Simulation summary

formula	system	functional	remark	result
aminated monoclinic HfO2(001), with 3.8 bridging NH2 and 3.8 bridging OH per nm²	reacted O3 (split into HO2 (with H from the slab, on Hf) and H2NO (with NH2 from the slab, with no bond to the surface)), coverage 0.95 per nm²	r²SCAN on r²SCAN+rVV10 geometries	the surface is metastable, as it has a lower form; other products may be lower	vacuum level with the adsorbate relative to that of the adsorbate-free surface 0.40 eV
Pt(cyclo[CH2CH2CHCHCH2CHCHCH])(ads) on platinum (111)	-	rev-vdW-DF2	-	Bader net charge Q_ads 0.36 e; adsorbate-induced work function change, one adsorbate per 1.29 nm² -1.38 eV; highest unscaled harmonic adsorbate frequency ω_max 3036 cm-1